Calculated properties

[rev-vdW-DF2] δ-Pd2Al3: DOS near EF (about ±0.4 eV) = 0.242 states/eV per atom
[hybrid DFT (HSE06)] tetragonal YSc2In2N5 (#139), (110) slab, 4.6 Å film: electron affinity (EA) = 3.18 eV